DFT (r2SCAN) run on O2 Zr1 [P4_2/nmc, #137], mode I cleavage on (001), tetragonal structure, cut between atomic planes 0.56 Å apart, with O outermost on both sides finished: cohesive stress at a rigid separation of 0.15 Å = 15.2 GPa, cohesive stress at a rigid separation of 0.3 Å = 22.6 GPa, cohesive stress at a rigid separation of 0.45 Å = 24.6 GPa, cohesive stress at a rigid separation of 0.6 Å = 23.7 GPa, cohesive stress at a rigid separation of 0.8 Å = 20.3 GPa, cohesive stress at a rigid separation of 1.05 Å = 15.3 GPa
DFT (r2SCAN) run on Si [Fd-3m, #227], decohesion at a (100) layer of antimony atoms substituting for silicon, 1.69 Sb per nm² or 1 per 4 primitive cells of the plane, neutral cell, cut between atomic planes 1.36 Å apart finished: cohesive stress at a rigid separation of 0.25 Å = 19.4 GPa, cohesive stress at a rigid separation of 0.45 Å = 28.9 GPa, cohesive stress at a rigid separation of 0.57 Å = 31.5 GPa, cohesive stress at a rigid separation of 0.65 Å = 30.0 GPa, cohesive stress at a rigid separation of 0.9 Å = 24.7 GPa, cohesive stress at a rigid separation of 1.4 Å = 13.9 GPa